DFT results

When the reaction H2* → 2 H* on Al-terminated RuAl(100) is calculated with rev-vdW-DF2 (remark: not checked against measurements), the ΔEr (each adsorbed species calculated separately) is -0.34 eV.
We ran rev-vdW-DF2 on AlO_ads → Al_ads + O_ads on the (321) surface of molybdenum (remark: this method puts whole depositions too far uphill) and found that its ΔEr (each adsorbed species calculated separately) is 0.14 eV.
When the dissociation of adsorbed CH2C into adsorbed CHC and H on Ni(111) is calculated with r2SCAN+rVV10//rev-vdW-DF2 (remark: not checked against measurements), the ΔEr (each adsorbed species calculated separately) is -0.11 eV.
We ran rev-vdW-DF2 on the reaction Ru(EtCp)* → Ru* + (EtCp)* on Ru(10-11) (remark: this method puts whole depositions too far uphill) and found that its ΔEr (each adsorbed species calculated separately) is -0.13 eV.
When the reaction MoO2Cl2 → MoO2Cl* + Cl* (dissociative adsorption) on W(110)-(2×1)-O surface (0.5 ML, threefold hollow sites) (surface supercell of 1.13 nm²) is calculated with rev-vdW-DF2//r2SCAN+rVV10 (remark: not checked against measurements; other bonds change too), the reaction energy ΔE, separated reactants → product is -2.21 eV.
We ran optB88-vdW//rev-vdW-DF2 on the dissociation of adsorbed CH3CHCH2 into adsorbed CH3CHCH and H on Cu(111) (remark: not checked against measurements) and found that its ΔEr (each adsorbed species calculated separately) is 0.67 eV.
When the reaction O-HfCl3* + O → O-HfOCl2* + Cl (ligand's substitution by a radical; following O-H* + HfCl4 → O-HfCl3* + HCl; the grafted Hf is bonded to one O and one OH of the surface) on low-cristobalite SiO2(101) with 4.9 single silanol groups per square nanometre (surface supercell of 1.63 nm²) is calculated with RPBE//r2SCAN+rVV10 (remark: not checked against measurements), the E_rxn (separated products vs. separated reactants) is -0.15 eV.
We ran rev-vdW-DF2 on the reaction Ti(Cp)* → Ti* + (Cp)* on N/Ti-terminated TiN(100) (remark: this method puts whole depositions too far uphill) and found that its ΔEr (each adsorbed species calculated separately) is 1.67 eV.